Simulation summary

| Formula | Space group | Theory | Remark | Result |
|---|---|---|---|---|
| Au4Ag3 | No. 139 | HSE06 hybrid DFT | - | formation energy -0.03 eV/atom |
| PtF2Br2 | Cmmm | HSE06+D3(BJ) | without LO-TO splitting | highest-frequency Γ mode without LO–TO splitting 586 cm^-1 |
| HgSiS | Pmn21 | SCAN+rVV10 | - | formation energy -0.07 eV/atom |
| Nb2S5 | No. 12 | DFT (PBEsol) | - | electronic DOS in a window of about ±0.2 eV centered on the Fermi energy 0.105 states/eV per atom; G_Hill 12.78 GPa; Young's modulus (Voigt–Reuss–Hill average) 33.73 GPa; Poisson's ratio (Voigt–Reuss–Hill average) 0.320; longitudinal wave velocity of the polycrystalline aggregate 4.139 km/s; aggregate shear-wave velocity V_S 2.131 km/s |